Computed values

RuRh (C2/m) | GGA-PBE | mean distance from Ru to its 12 nearest neighbours 2.697 Å | mean distance from Rh to its 12 nearest neighbours 2.702 Å